Computed values

At the harmonic transition-state theory on r2SCAN+rVV10//rev-vdW-DF2 level, the reaction Si(CH3)(OCH(CH2N(CH3)2)(CH3))* → dmap* + SiCH3* on Ni(111) (dmap: 1-dimethylamino-2-propoxide) (remark: the same calculation in rev-vdW-DF2 missed its lab check on barriers) shows a log10 k$_{fwd}$ (s⁻¹) at 200 °C of 5.3, a log10 k$_{fwd}$ (s⁻¹) at 300 °C of 6.7, a log10 k$_{fwd}$ (s⁻¹) at 400 °C of 7.6 and a base-10 logarithm of the per-site reverse rate constant in s⁻¹ at 300 °C and unit coverages of 4.5. According to harmonic transition-state theory on rev-vdW-DF2, decomposition of adsorbed CH$_2$C(CH)CH$_2$ to adsorbed CH$_2$CCH$_2$ and adsorbed CH on Al/Rh-terminated RhAl(110) (remark: this method missed its lab check on barriers; the saddle has no imaginary mode on a rigid slab) has a log10 k$_{fwd}$ (s⁻¹) at 200 °C of 5.7, a log10 k$_{fwd}$ (s⁻¹) at 300 °C of 7.1, a log10 k$_{fwd}$ (s⁻¹) at 400 °C of 8.1 and a base-10 logarithm of the per-site reverse rate constant in s⁻¹ at 300 °C and unit coverages of 9.6. According to harmonic transition-state theory on rev-vdW-DF2, the reaction Mo((CH3)3CN)2(N(CH3)2)2* → Mo((CH3)3CN)(N(CH3)2)2* + (CH3)3CN* on Mo(110) (remark: this method missed its lab check on barriers) has a log10 k$_{fwd}$ (s⁻¹) at 200 °C of 8.7, a log10 k$_{fwd}$ (s⁻¹) at 300 °C of 9.6, a log10 k$_{fwd}$ (s⁻¹) at 400 °C of 10.3, a base-10 logarithm of the per-site reverse rate constant in s⁻¹ at 300 °C and unit coverages of -6.8 and a log10 of the fraction of gas-phase collisions with the surface that lead to reaction at 300 °C of 0.0. At the harmonic transition-state theory on optB88-vdW//rev-vdW-DF2 level, the reaction CH2NH* → CH2N* + H* on Si-terminated MnP-type RhSi(011) (axes b < a < c) (remark: the same calculation in rev-vdW-DF2 missed its lab check on barriers) shows a log10 k$_{fwd}$ (s⁻¹) at 200 °C of 5.1, a log10 k$_{fwd}$ (s⁻¹) at 300 °C of 6.7, a log10 k$_{fwd}$ (s⁻¹) at 400 °C of 7.9, a base-10 logarithm of the per-site reverse rate constant in s⁻¹ at 300 °C and unit coverages of 6.0 and a log10 of the fraction of gas-phase collisions with the surface that lead to reaction at 300 °C of 0.0.